DFT results

* amorphous In-Ga-Zn oxide (In:Ga:Zn = 2:1:3), O atom (bonded to 4 In; 4.00 Å from the defect) at an O vacancy (charge 0; the missing O was bonded to 3 In and 1 Zn; nearest metals In at 1.9 Å, Zn at 2.3 Å, In at 2.4 Å, In at 2.5 Å and Zn at 2.8 Å): r²SCAN (remark: such values missed their lab check; a learned potential made the glass; it may ionize in a larger cell) C_Q(¹⁷O) -2.01 MHz, quadrupolar asymmetry parameter η$_Q$ 0.59